Task: estimate the GFN1-xTB (tight binding) result for a substitutional antimony impurity at the selenium site (Sb(Se)) (next to 1 Mo and 2 W) in TaWMo2Se8 (Pmm2, no. 25) (sublattice concentration 1/16).
Answer: DOS within ~0.4 eV of EF 0.386 states/eV per atom

Task: estimate the PBE result for the (11-20) surface of ZnSiN2 (R3m) (4.6 Å film).
Answer: IP 5.55 eV

Q: What does LDA give for a 2D slab of ordered Si0.5Ge0.5C?
A: The IP is 5.04 eV.

Q: What does PBE0@PBE give for ferroelectric lithium tantalate(11-20) surface (5.2 Å slab)?
A: The electron affinity χ is 1.59 eV.

Q: What does PBEsol give for the (11-20) surface of YSeH (P-6m2) (9.5 Å film)?
A: The surface energy per unit area is 1.24 J/m².

Q: What does r2SCAN+rVV10 give for TiSnS3Se (Pm, no. 6)?
A: The average volume per atom is 22.2 Å3/atom.

Task: estimate the PBE result for α-cadmium sulfate(100) surface (Pmn21, no. 31) (6.6 Å slab).
Answer: mean nearest-neighbour distance 1.618 angstrom, slab thickness between the outermost nuclei 5.619 angstrom and shortest interatomic distance d_min 1.486 angstrom

Q: What does r2SCAN give for rhombohedral cesium germanium chloride(11-20) surface (R3m, no. 160) (11.6 Å slab)?
A: The surface energy per unit area is 0.08 J/m².